Task: estimate the PBEsol+DMFT result for Fe3InSn2 [Cmmm] (remark: not the ground state).
Answer: computed energy band gap 0.0 eV

Q: What does DFT (PBEsol) give for a BaIO6Rh(11-20) slab [P312] (10.5 Å thick)?
A: The computed direct gap E_g,dir is 0.621 eV.

Q: What does HSE06 hybrid DFT give for Al5Ga2P2Sb6Si [Cm] (close dopant pair)?
A: The computed largest energy gap near the Fermi level is 0.542 eV and the computed E_gap (HOMO-LUMO) is 0.542 eV.

Task: estimate the r2SCAN+D3(BJ) result for a P-for-Se substitution (P_Se) (site 2 of 2) in S4Se2Ti3 [P3m1] (1 of 8 replaced).
Answer: energy of substitution 1.8 eV

Task: estimate the r2SCAN meta-GGA result for a Pt-for-Ir substitution (Pt_Ir) in B2IrO6Rh [R-3] (1 of 4 replaced).
Answer: a 4.676 Å, lattice parameter c 14.58 Å, ⟨d⟩ from the doped site to its 6 NNs 2.086 Å and atomic volume change ΔΩ/Ω_0 0.942 %

Q: What does HSE06 hybrid DFT give for SO3 [P21/c]?
A: The computed largest energy gap near the Fermi level is 7.488 eV and the computed E_gap (HOMO-LUMO) is 7.488 eV.

Task: estimate the PET-MAD-S 1.6 (machine-learned potential) result for SrIrCuZn [R3m].
Answer: C44 14.23 GPa, ν_VRH 0.310, v_L (polycrystal) 3.740 km/s, aggregate shear-wave velocity V_S 1.962 km/s and Debye temperature (elastic) 236.2 K

Q: What does HSE06 hybrid DFT give for Ag2SSrTe [Cmcm]?
A: The heat of formation is -0.8 eV/atom.

Q: What does GAM give for C substituting for N (site 1 of 4) in GaAl4BN6 [P3] (1 in 18)?
A: The energy of substitution is 4.4 eV.

Task: estimate the DFT-LDA result for Co2PtW [I-4m2].
Answer: net spin moment 0.3 Bohr magnetons per atom

Task: estimate the HSE06 hybrid DFT result for neutral H at an interstitial site (H_i) in CoNi3Pt4Si4 [Pm] (supercell of 24 atoms).
Answer: mean density of states in a window of roughly ±0.4 eV centred on E_F 0.153 states/eV per atom

Task: estimate the MACE-MPA-0+D3(BJ) (machine-learned potential) result for Cl6GeRbV [P312].
Answer: C44 7.39 GPa, ν_VRH 0.322, v_L (polycrystal) 2.998 km/s, aggregate shear-wave velocity V_S 1.536 km/s and Debye temperature (elastic) 164.9 K

Q: What does DFT (PBEsol) give for a slab model of the (010) surface of IPtSr2 (approximately 9 Å thick, indexed in the unit cell of the ordered structure)?
A: The mean density of states in a window of roughly ±0.2 eV centred on E_F is 0.458 states/eV per atom.

Q: What does BLYP give for a slab model of the (0001) surface of CoNi2 (~12 Å thick ({111} of the parent cubic lattice), outermost Ni replaced by Cu)?
A: The WF is 4.7 eV.

Q: What does DFT (PBEsol) give for Al3FeGa3Zn2 [P-62m]?
A: The volume is 15 Å³/atom.

Q: What does r2SCAN meta-GGA give for a CuF4Na2(010) slab [P2_1/c] (13.8 Å thick)?
A: The largest single-site spin moment (m_max) is 0.759 μ_B.

Q: What does r2SCAN meta-GGA give for a neutral Cu antisite on the Mg site (Cu_Mg) in AgCuIrMg3Y3 [P3] (27-atom host supercell, chemical potentials taken from the elemental phases)?
A: The E_form is 0.4 eV.

Q: What does optB88-vdW give for Cu substituting for Ni (site 2 of 4) in Pt3PdNi4 [P4mm] (25% Cu)?
A: The mean density of states in a window of roughly ±0.4 eV centred on E_F is 1.287 states/eV per atom, the spin polarization P close to the Fermi level is -34.91 %, the total spin moment per cell is 3.242 μ_B and the largest single-site spin moment (m_max) is 0.772 μ_B.

Q: What does r2SCAN+SOC give for a NScSnTi(10-10) slab [P6_3mc] (13.7 Å thick) (remark: doubtful: it includes the strain energy of another functional's geometry)?
A: The γ_surf is 1.9 J/m2.

As measured, WO3 (monoclinic I (γ-WO3), P21/c) has a band gap of 2.71 eV (powder, quasi-cubic crystals, mixed {002}, {200}, {020} facets).
Q: What does TPSS give for tungsten(VI) oxide (WO3) [Pm-3m]?
A: The computed energy band gap is 0.6 eV.

Task: estimate the HISS+SOC result for the (100) surface of In2GaAsSb2 [I-4m2] (11.0 Å film).
Answer: valence band maximum below the vacuum level 5.0 eV

Measurements on Ni3Ge (Pm-3m) find a formation enthalpy of -117 kJ/mol.
Task: estimate the SevenNet-l3i5 (machine-learned potential) result for L12 Ni3Ge [Pm-3m].
Answer: heat of formation -0.3 eV/atom

Q: What does r2SCAN meta-GGA give for a Pd-for-Nb substitution (Pd_Nb) in A15 IrNb3 (1 of 24 replaced) (remark: doubtful)?
A: The energy of substitution is 0.6 eV.

Task: estimate the MS-B86bl result for ordered PdSnTe2.5Se1.5 [P1] (remark: doubtful: it includes the strain energy of another functional's geometry).
Answer: heat of formation -0.1 eV/atom

Task: estimate the DFT (PBEsol) result for ordered Ta0.25Nb0.75Co3 [Im-3m].
Answer: volume 12 Å³/atom

Q: What does r2SCAN meta-GGA give for a Te-for-As substitution (Te_As) (site 1 of 2) in As2B4PSb [Cm] (1 of 12 replaced)?
A: The computed largest energy gap near the Fermi level is 0.892 eV and the computed E_gap (HOMO-LUMO) is 0.000 eV.

Q: What does optB88-vdW give for the (100) surface of Ni2CuIn [I4/mmm] (3.8 Å film)?
A: The γ_surf is 1.6 J/m2.

Q: What does optPBE-vdW give for CrF6La [Fm-3m]?
A: The largest single-site spin moment (m_max) is 2.796 μ_B.

Task: estimate the r2SCAN meta-GGA result for a neutral Nb antisite on the Ta site (Nb_Ta) in C3Nb2TaW3 [P3m1] (supercell of 36 atoms).
Answer: mean density of states in a window of roughly ±0.4 eV centred on E_F 0.350 states/eV per atom

Task: estimate the HSE06 hybrid DFT result for a Nb-for-Ta substitution (Nb_Ta) in FePTa4 [P4/mcc] (1 of 16 replaced).
Answer: mean density of states in a window of roughly ±0.4 eV centred on E_F 0.531 states/eV per atom

Q: What does DFT (PBEsol) give for uranium trisilicide (USi3) [Pm-3m]?
A: The mean density of states in a window of roughly ±0.2 eV centred on E_F is 0.770 states/eV per atom and the mean magnitude of the group velocity on the Fermi surface is 4.402 10⁵ m/s.

Q: What does HSE06 hybrid DFT give for the neutral Te vacancy (V_Te) (4-fold site) in PbTe4Y2 [P-1] (supercell of 35 atoms) (remark: doubtful: the moment doesn't fit the electron count, so bands are partly filled on this k-mesh)?
A: The computed largest energy gap near the Fermi level is 0.905 eV, the computed E_gap (HOMO-LUMO) is 0.000 eV, the total spin moment per cell is 0.999 μ_B and the largest single-site spin moment (m_max) is 0.101 μ_B.